{"compound": "CH2CHC adsorbed on Mo(321)", "method": "rev-vdW-DF2", "net Bader charge on the adsorbate [e]": -1.32, "work function change on adsorption (one adsorbate per 1.11 nm²) [eV]": -0.21, "highest harmonic wavenumber of the adsorbate [cm-1]": 3025}
{"compound": "CH3NH adsorbed on C49 TiSi2(021) with Si termination (a < c < b setting)", "method": "rev-vdW-DF2", "net Bader charge on the adsorbate [e]": -0.72, "work function change on adsorption (one adsorbate per 1.36 nm²) [eV]": -0.42, "highest harmonic wavenumber of the adsorbate [cm-1]": 3283}
{"compound": "Si(CH3)2/Ru(0001) adsorption system", "method": "rev-vdW-DF2", "net Bader charge on the adsorbate [e]": 0.37, "work function change on adsorption (one adsorbate per 1.02 nm²) [eV]": -0.61, "highest harmonic wavenumber of the adsorbate [cm-1]": 3029}
{"compound": "H2 adsorbed on chlorinated monoclinic HfO2(-111), with 2.3 terminal Cl and 6.9 bridging Cl per nm²", "system": "coverage 0.76 per nm², intact", "method": "r²SCAN+rVV10", "net Bader charge on the adsorbate [e]": 0.00, "vacuum level shift on adsorption [eV]": -0.01}